Calculated properties

Formula	Symmetry	Case	Theory	Remark	Result
AlSF	P42/mmc, #131	-	r²SCAN, of the electrons alone, at long wavelengths	-	real part of the refractive index 2.011; birefringence 0.164
intermetallic Li2Y3Au3	P63/mcm, #193	-	r²SCAN	−1.01 eV and −0.84 eV on other faces	DFT-r2SCAN adsorption energy of atomic hydrogen -0.51 eV
ZnSn2O5 (zinc tin oxide)	Cmcm, #63	(110) facet	r²SCAN	-	ionization energy 6.48 eV
Mg2Ti3O8 (magnesium titanium oxide)	P4332, #212	-	r²SCAN	-	average volume per atom 11.5 Å3/atom
(0001) CsTa13Nb8Si14N42 surface	P-6, #174	slab: large	RPBE	-	RPBE ΔE_ads(*O) 1.49 eV
RbGa2TiSbO8	P42/m, #84	-	r²SCAN	-	shear modulus of elasticity 56 GPa; Young's modulus (Y) 148 GPa
Mg7Cd5O12 (magnesium cadmium oxide)	P-3m1, #164	-	r²SCAN	-	average volume per atom 10.9 Å3/atom
Sr4Sc13Hf6In5C8O4	I4/mmm, #139	-	r²SCAN	-	E_form -1.21 eV per atom